Simulation summary

Zr2N2O [C2/m], (010) surface, 6.4 Å film; DFT-PBEsol; surface formation energy: 1.3 J/m²
Nb2V3Fe [P63/mmc], (10-10) surface, 12.9 Å film; DFT-r2SCAN; surface formation energy: 2.9 J/m²
B19 TiPt [Pmma], (110) surface, 5.9 Å film; PET-MAD-S 1.6 (machine-learned potential); surface formation energy: 2.1 J/m²
Ru2V3W [Cmmm], (010) surface plane, 6.4 Å thick; PET-OMat-S (machine-learned potential); surface formation energy: 2.9 J/m²
Bi3SbSe6 [P21/m], (010) surface plane, 6.1 Å thick; N12 (remark: doubtful: it includes the strain energy of another functional's geometry); surface formation energy: 0.2 J/m²
AgAuSn [F-43m], (110) surface, 13.6 Å film; rVV10 (remark: doubtful: it includes the strain energy of another functional's geometry); surface formation energy: 0.8 J/m²
Ge4SnTe5 [Cm], (010) surface plane, 6.3 Å thick; DFT-PBEsol; surface formation energy: 0.4 J/m²
MnTi2V2 [I4/mmm], (110) surface plane, 8.5 Å thick; PET-OMat-S (machine-learned potential); surface formation energy: 2.1 J/m²
CuGa4Rh3 [I4/mmm], (100) surface plane, 8.0 Å thick; DFT-PBEsol; surface formation energy: 1.4 J/m²
Cr3Si4 [I4/mmm], (110) surface plane, 8.5 Å thick; DFT-r2SCAN; surface formation energy: 1.9 J/m²
VW [Cmmm], (100) surface plane, 10.7 Å thick; SevenNet-0 (machine-learned potential); surface formation energy: 4.3 J/m²
PtPdTe2Se2 [P21/c], (010) surface, 16.3 Å film; rVV10 (remark: doubtful: it includes the strain energy of another functional's geometry); surface formation energy: 0.5 J/m²
LiCaAs [Pnma], (001) surface, 7.8 Å film; DFT-r2SCAN; surface formation energy: 0.9 J/m²
AlAs5BGa3 [Cm], (010) surface plane, 3.9 Å thick; MACE-MPA-0 (machine-learned potential); surface formation energy: 0.5 J/m²
BeO [P63/m], (0001) surface plane, 8.3 Å thick; PET-OMAD-S (machine-learned potential); surface formation energy: 1.3 J/m²
Pb3S2Se [C2/c], (010) surface plane, 19.0 Å thick; DFT-PBEsol; surface formation energy: 0.4 J/m²